Sc$_{3}$MnRh$_{4}$ (space group P4/mmm, tetragonal)
functional: r²SCAN
saturation magnetisation μ_0M_s: 0.42 T
spin polarization at the Fermi level: 13 %

LaCoRuGa$_{2}$ (space group I$\bar{4}$m2, tetragonal)
functional: r²SCAN
saturation magnetisation μ_0M_s: 0.005 T
spin polarization at the Fermi level: 31 %